LaCoGa4 (No. 63); r2SCAN meta-GGA; volume 18.1 A^3/atom
BaZnSb2 (No. 62); r²SCAN+rVV10; volume 30.0 A^3/atom
Y3PdZn2 (No. 123); r2SCAN meta-GGA; volume 22.1 A^3/atom
TaTcIrGa (No. 216); r2SCAN meta-GGA; volume 14.9 A^3/atom
HoErGeBr2 (No. 156); r²SCAN+rVV10; volume 28.0 A^3/atom
Sc3Mo3Ru10B4 (No. 38); r2SCAN meta-GGA; volume 13.2 A^3/atom
Mg3CoPd2In3 (P-62m); r2SCAN meta-GGA; volume 18.1 A^3/atom
Pt3Ga2Bi (No. 63); r2SCAN meta-GGA; volume 18.7 A^3/atom
ScCoIn (No. 62); r2SCAN meta-GGA; volume 18.3 A^3/atom
Sm3Cu2CmO8 (P4mm); r2SCAN meta-GGA; volume 13.1 A^3/atom
CH4O7P2Pu (No. 2); r²SCAN+rVV10; volume 10.7 A^3/atom
Ba2Pt4AuGe3 (No. 115); r2SCAN meta-GGA; volume 21.3 A^3/atom
Ni20Ga3B6 (No. 225); r2SCAN meta-GGA; volume 9.7 A^3/atom
TlNpF5 (Immm); r2SCAN meta-GGA; volume 24.3 A^3/atom
Mg2BrCl3 (No. 166); r²SCAN+rVV10; volume 23.4 A^3/atom
NdMgCu4 (No. 216); r2SCAN meta-GGA; volume 16.0 A^3/atom